Calculated properties

* ReGa2 (space group Fddd), (001) surface: r2SCAN meta-GGA non-dissociative N<sub>2</sub> adsorption energy with the r2SCAN functional -1.05 eV
* rhombohedral Ca2 Rh3 Zn1 (space group R-3m, rhombohedral), (0001)-oriented surface: r2SCAN meta-GGA non-dissociative N<sub>2</sub> adsorption energy with the r2SCAN functional -1.36 eV
* tetragonal Ho5 Te4 Tl1 (space group I4/m, tetragonal), (130)-oriented surface: r2SCAN meta-GGA non-dissociative N<sub>2</sub> adsorption energy with the r2SCAN functional -0.55 eV
* orthorhombic Mg7 O2 Sn3 (space group Cmmm, orthorhombic), (010)-oriented surface: r2SCAN meta-GGA non-dissociative N<sub>2</sub> adsorption energy with the r2SCAN functional -0.21 eV
* BaAg2Sn2 (space group I4/mmm), (103) surface: r2SCAN meta-GGA non-dissociative N<sub>2</sub> adsorption energy with the r2SCAN functional -0.17 eV
* rhombohedral Ce2 Mg2 Zn15 (space group R-3m, rhombohedral), (0001)-oriented surface: r2SCAN meta-GGA non-dissociative N<sub>2</sub> adsorption energy with the r2SCAN functional -0.59 eV
* ε-Hf<sub>3</sub>N<sub>2</sub>, (01-15)-oriented surface: r2SCAN meta-GGA non-dissociative N<sub>2</sub> adsorption energy with the r2SCAN functional -3.31 eV
* monoclinic C4 Dy1 Tb1 (space group C2/m, monoclinic), (10-1)-oriented surface: r2SCAN meta-GGA non-dissociative N<sub>2</sub> adsorption energy with the r2SCAN functional -0.31 eV
* tetragonal Ca1 Fe2 P2 (space group I4/mmm, tetragonal), (001)-oriented surface: r2SCAN meta-GGA non-dissociative N<sub>2</sub> adsorption energy with the r2SCAN functional -0.33 eV
* orthorhombic Ge1 Se2 Tb3 (space group Immm, orthorhombic), (010)-oriented surface: r2SCAN meta-GGA non-dissociative N<sub>2</sub> adsorption energy with the r2SCAN functional -0.44 eV
* Ca7Ge3O2 (space group Cmmm), (010) surface: r2SCAN meta-GGA non-dissociative N<sub>2</sub> adsorption energy with the r2SCAN functional -0.24 eV
* KHg2-type SrAl<sub>2</sub>, (011)-oriented surface: r2SCAN meta-GGA non-dissociative N<sub>2</sub> adsorption energy with the r2SCAN functional -0.51 eV
* orthorhombic Ga3 Ge1 Ho4 (space group Pmm2, orthorhombic), (001)-oriented surface: r2SCAN meta-GGA non-dissociative N<sub>2</sub> adsorption energy with the r2SCAN functional -0.75 eV
* tetragonal Ru5 Sn4 Zn1 (space group P4/mmm, tetragonal), (110)-oriented surface: r2SCAN meta-GGA non-dissociative N<sub>2</sub> adsorption energy with the r2SCAN functional -0.95 eV
* orthorhombic Pt1 Sn1 Sr1 (space group Pnma, orthorhombic), (101)-oriented surface: r2SCAN meta-GGA non-dissociative N<sub>2</sub> adsorption energy with the r2SCAN functional -0.18 eV
* hexagonal Au5 Ba1 (space group P6/mmm, hexagonal), (20-21)-oriented surface: r2SCAN meta-GGA non-dissociative N<sub>2</sub> adsorption energy with the r2SCAN functional -0.18 eV
* tetragonal Al1 Fe1 (space group P4/mmm, tetragonal), (110)-oriented surface: r2SCAN meta-GGA non-dissociative N<sub>2</sub> adsorption energy with the r2SCAN functional -0.25 eV
* orthorhombic Ir1 Y1 Zn2 (space group Cmcm, orthorhombic), (010)-oriented surface: r2SCAN meta-GGA non-dissociative N<sub>2</sub> adsorption energy with the r2SCAN functional -0.36 eV
* rhombohedral Na1 Te8 Zr4 (space group R-3m, rhombohedral), (0001)-oriented surface: r2SCAN meta-GGA non-dissociative N<sub>2</sub> adsorption energy with the r2SCAN functional -0.18 eV
* L12 Fe3Ga (space group Pm-3m), (111) surface: r2SCAN meta-GGA non-dissociative N<sub>2</sub> adsorption energy with the r2SCAN functional -0.36 eV
* orthorhombic As2 Th1 (space group Pnma, orthorhombic), (210)-oriented surface: r2SCAN meta-GGA non-dissociative N<sub>2</sub> adsorption energy with the r2SCAN functional -0.31 eV
* La3DyC8 (space group P4/mmm), (110) surface: r2SCAN meta-GGA non-dissociative N<sub>2</sub> adsorption energy with the r2SCAN functional -0.34 eV
* MnFeB3 (space group Cmcm), (010) surface: r2SCAN meta-GGA non-dissociative N<sub>2</sub> adsorption energy with the r2SCAN functional -0.39 eV
* Hf3CuO (space group Cmcm), (010) surface: r2SCAN meta-GGA non-dissociative N<sub>2</sub> adsorption energy with the r2SCAN functional -3.38 eV
* orthorhombic Ga1 Ge3 Ti2 (space group Amm2, orthorhombic), (001)-oriented surface: r2SCAN meta-GGA non-dissociative N<sub>2</sub> adsorption energy with the r2SCAN functional -0.45 eV
* tetragonal Al1 Fe7 (space group I4/mmm, tetragonal), (001)-oriented surface: r2SCAN meta-GGA non-dissociative N<sub>2</sub> adsorption energy with the r2SCAN functional -0.67 eV
* L10 MnAl, (101)-oriented surface: r2SCAN meta-GGA non-dissociative N<sub>2</sub> adsorption energy with the r2SCAN functional -0.20 eV
* orthorhombic Au1 Ba1 (space group Pnma, orthorhombic), (001)-oriented surface: r2SCAN meta-GGA non-dissociative N<sub>2</sub> adsorption energy with the r2SCAN functional -0.25 eV
* tetragonal Ca1 Ga2 Ni4 (space group P4<sub>2</sub>/mnm, tetragonal), (310)-oriented surface: r2SCAN meta-GGA non-dissociative N<sub>2</sub> adsorption energy with the r2SCAN functional -1.27 eV
* tetragonal Al2 Co1 Mn1 (space group P4/mmm, tetragonal), (110)-oriented surface: r2SCAN meta-GGA non-dissociative N<sub>2</sub> adsorption energy with the r2SCAN functional -0.24 eV
* Tm4PtGe3 (space group Pmm2), (001) surface: r2SCAN meta-GGA non-dissociative N<sub>2</sub> adsorption energy with the r2SCAN functional -0.93 eV
* orthorhombic La3 Zn11 (space group Immm, orthorhombic), (123)-oriented surface: r2SCAN meta-GGA non-dissociative N<sub>2</sub> adsorption energy with the r2SCAN functional -0.81 eV